compound & symmetry & functional & shear modulus [GPa] & Young's modulus [GPa] \\
\hline
Ti$_{4}$VGe$_{3}$ & I4/mcm & r2SCAN meta-GGA & 87 & 217 \\
Rb$_{2}$SiAs$_{2}$ & Ibam & r2SCAN meta-GGA & 10 & 27 \\
TiS & P$\bar{6}$m2 & r2SCAN meta-GGA & 107 & 259 \\
Cd2Ge2Sb3P & C2 & r²SCAN+rVV10 & 26 & 67 \\